iodine trifluoride (IF3) (Cmc2_1, #36), at 1 GPa by DFT-LDA (remark: doubtful: it relaxed to a cell whose proportions differ from the given one's by over 8%; without LO-TO splitting) => ω_max(Γ) 553 1/cm
CsLi2SeCl (I4mm) by PET-OMAD-S (machine-learned potential) (remark: without LO-TO splitting) => ω_max(Γ) 408 1/cm